Computed values

gaseous Sc(OH)(OEt)2⁺ (doublet, cation of: diethoxo(hydroxo)scandium) was studied in ωB97X-D3(BJ), where its length of the shortest bond between central Sc and ligand O equals 1.806 Å, its longest Sc–O distance from the central atom to a ligand equals 2.155 Å, its minimum O-Sc-O angle equals 108 ° and its widest angle at scandium between two Sc–O bonds equals 123 °.